Simulation summary

| formula | space group | method | formation energy [eV/atom] | experiment |
|---|---|---|---|---|
| Cu2As | #225 | r²SCAN | 0.01 | - |
| tin(IV) oxide | #9 | r²SCAN | -1.39 | SnO2 (tetragonal, P42/mnm): formation enthalpy = -580.7 kJ/mol (298 K) |